KNaCl2 (R-3m, #166) / DFT-r2SCAN / V/N: 26.3 Å³ per atom
NaCeS2 (R-3m), (10-17) surface / DFT-r2SCAN / E_surf: 0.50 J/m²
CaLa3AlS7 (P6_3, #173), (11-20) surface / DFT-r2SCAN / E_surf: 0.73 J/m²
PbTeSe3 (Pnma, #62) / r2SCANh / formation energy: -0.25 eV/atom